DFT results

| crystal | symmetry | system | theory | remark | result |
|---|---|---|---|---|---|
| amorphous In-Ga-Zn oxide (In:Ga:Zn = 10:1:1) | - | O atom (bonded to 4 In; 2.77 Å from the defect) at an O vacancy (charge +2; the missing O was bonded to 2 In, 1 Ga and 1 Zn; nearest metals Zn at 1.9 Å, In at 2.3 Å, In at 2.5 Å, Ga at 2.5 Å and Ga at 3.6 Å) | HSE06 on r²SCAN geometries | such values missed their lab check; a learned potential made the glass | quadrupole coupling C_Q of ¹⁷O 1.69 MHz |
| gas-phase dissociative electron attachment e⁻ + AlMe2(OiPr) → AlMe(OiPr) + CH3⁻ | - | - | ωB97M-V//ωB97X-D3(BJ) | not checked against measurements | thermochemical threshold energy at 0 K 3.58 eV |
| Sn_5 on bare β-Mo₂N-type tetragonal W₂N(001) | - | best structure from the search, no reaction with the substrate | PBEsol | the same calculation in r2SCAN+rVV10 missed its lab check; the program warned about an electronic state; the surface is metastable, as it has a lower form; the flat form isn't level | binding energy per atom against free atoms (positive if bound) 4.71 eV |
| MoF₆ adsorbed on Mo(110) with an Si precoverage of 10.7 nm⁻² | - | simulation cell of 1.12 nm² in the surface plane | rev-vdW-DF2 | the surface itself rearranges | net Bader charge on the adsorbate -1.59 e; work function change on adsorption 0.55 eV; highest harmonic wavenumber of the adsorbate 691 cm-1 |
| aqueous equilibrium [Ge(OH)5]⁻ + C6H8O7 ⇌ [Ge(C6H5O7)(OH)2(H2O)]⁻ + 2 H2O | - | ligand, in any protonation state: citrate | ωB97M-V/C-PCM//B3LYP-D4 with no outer waters | not checked against measurements, and ωB97M-V/SMD's mean absolute error on binding constants is 8.1 log units | log10 of the equilibrium constant at 25 °C 13.8 |
| bare Ge(100), with buckled dimers (p(2×2)) | - | C atom (in C5MoO5; bonded to O and Mo; one of 5 alike) of reacted Mo(CO)6 (split into C5MoO5 (on Ge) and CO (on Ge)), coverage 0.78 per nm² | r²SCAN ΔSCF on r²SCAN+rVV10 geometries | its lab check passed, but had no case like this; other products may be lower; less sure, as electrons probably drifted into a level that the hole pulls down | core-level C 1s binding energy (from the vacuum level of the adsorbate-free surface, calibrated to one measured line) 291.31 eV |
| niobium metal (Nb) | No. 229 | Ti_Nb defect | RPBE + defect scattering theory | - | residual resistivity in the dilute limit 1.00 μΩ cm per at.% |
| rutile-structured TiO₂ with Ti-site Te substitution (1 in 8 f.u.) | - | stress-free, space group Cm, the ideal rutile cell's axes a ≤ b, single domain at 0 K and fixed strain | PBEsol | the same calculation in r2SCAN+rVV10 missed its lab check; functionals disagree over twofold along one direction; functionals disagree on whether it's polar; the cell is polar, so this may be a frozen ferroelectric's response; the gap is narrow, which makes responses unsure; undoped rutile TiO2 comes out much too soft | mean static permittivity 292; static permittivity along a 206; static permittivity along b 206; static permittivity along c 466 |
| alpha-gallium(III) nitride | - | Cu_Ga defect, spin-polarized, total moment 1 μB at charge state -1 and 0 μB at charge state -2 | DD-r²SCAN | such barriers missed their lab check, and real ones can be far lower | classical capture barrier from the configuration-coordinate curves (electron capture at charge -1) 0.00 eV; Marcus capture barrier (electron capture at charge -1) 0.00 eV |
| the reaction AlH3(N(CH3)3)* → AlH2(N(CH3)3)* + H* on Al/Ni-terminated NiAl(110) precovered with 1.8 (Cp) per nm² | - | 1.64 nm² cell | r²SCAN+rVV10//rev-vdW-DF2 | the same calculation in rev-vdW-DF2 missed its lab check on clean surfaces' barriers | activation barrier from the adsorbed reactant 0.23 eV; energy of the transition state relative to the gas-phase reactant -1.98 eV |
| COS on Si(100)-(2×1) where every dimer carries one OH on one atom and one H on the other, the OH always on the same side of the row | - | coverage 0.85 per nm², reacted: its O on 1 Si, its C on 1 Si, inserted into a surface bond, and in the surface 1 Si-Si bond opened | rev-vdW-DF2//r²SCAN+rVV10 | not checked against measurements; other products may be lower | reactive adsorption energy from the gas (negative if exothermic) -0.51 eV |
| indium gallium oxide (amorphous, 3 In per 1 Ga) | - | O atom (neighbours Ga at 1.90 Å (which has 5 O), In at 2.10 Å (5 O), In at 2.20 Å (6 O), In at 2.32 Å (6 O)), defect-free, melt-quenched sample 3, broadened by 1 eV, energy scale aligned to the experimental peak of ZnO | r²SCAN with a full core hole | such values missed their lab check; a learned potential made the glass | onset of the O K-edge absorption (where the cross-section reaches 0.25 Mb) 532.24 eV; centroid of the O K-edge absorption (over 528 to 548 eV) 538.54 eV; peak energy of the O K-edge absorption (1st of 2 peaks) 534.4 eV; peak energy of the O K-edge absorption (2nd of 2 peaks) 537.4 eV |